DFT results

WMo2S2Se2Te2 [#156] (P3m1 ordered phase, 8% dissimilar pairs) was studied in rVV10 (remark: doubtful: a label or description may not fit the structure that was computed), where its energy relative to the P3m1 order with 0% unlike pairs equals -1.109 meV/atom.